HSE06-D3(BJ) on r²SCAN+rVV10 geometries gives a bilayer of GaSe-type Ga2SeTe (Te-Ga-Ga-Se from the bottom) on ZrSe2 in AbC CbbC stacking (sites lettered from the bottom, anions in capitals, strained to a common lattice) (remark: not checked against measurements) an electrostatic potential step (vacuum above minus below) of -188.0 mV. HSE06-D3(BJ) on r²SCAN+rVV10 geometries predicts that a bilayer of α-In2Se3-type Al2Te3 (fourfold side down) in AbBcA CaAbC stacking (stacking listed bottom to top, anions in uppercase) (remark: not checked against measurements; rough, as the gap is nearly or fully closed) has an electrostatic potential step (vacuum above minus below) of -2831.3 mV. HSE06-D3(BJ) on r²SCAN+rVV10 geometries predicts that 6-layer WS₂ in AbA BcB CaC BcB AbA BcB stacking (stacking listed bottom to top, anions in uppercase) (remark: not checked against measurements) has an electrostatic potential step (vacuum above minus below) of -46.9 mV and an out-of-plane 2D polarization (positive upward) of -0.415 pC/m. rev-vdW-DF2 gives an antiparallel bilayer of MgBr2 on GaSe in AbbA BaC stacking (sites lettered from the bottom, anions in capitals, strained to a common lattice) (remark: not checked against measurements) an electrostatic potential step (vacuum above minus below) of 103.3 mV, an interlayer shear mode of rigid layers of 12.9 cm-1 and an interlayer breathing mode of rigid layers of 27.8 cm-1.